First-principles data

[r2SCAN meta-GGA] F12 Mn1 Ta2, atomically thin sheet: conduction band minimum below the vacuum level = 3.95 eV
[HISS] Lu2 O7 Si2 (P21/c, No. 14), (0 1 0)-oriented surface, d_slab = 15.9 Å: conduction band minimum below the vacuum level = 1.89 eV
[rMS-RPBEl] Ru1 Se2 (C2/m, No. 12), atomically thin sheet, 2L: conduction band minimum below the vacuum level = 4.12 eV
[r2SCAN meta-GGA] Cl4 Cu2 K1 Tl1 (I222, No. 23), (0 1 0)-oriented surface, d_slab = 11.0 Å: conduction band minimum below the vacuum level = 2.87 eV